DFT results

PBE+D3(BJ) gives monoclinic WMoS2Se2 [Pm] (under biaxial strain of -3% in the (001) plane) a cell volume per atom of 17.6 Å^3/atom. PET-OMat-S (machine-learned potential) predicts that La2CdPb [Amm2] has an E_form of -0.46 eV atom⁻¹. GW (G0W0 from PBE) gives trigonal YScAlN3 [P3m1] a theoretical smallest direct gap of 2.292 eV. DFT (PBE) predicts that CsBaSb4 [Pm] (-1% biaxial strain in the (100) plane) has a first-shell Ba bond distance (max.) of 4.273 angstrom and a strain perpendicular to the (100) plane of 0.807 %.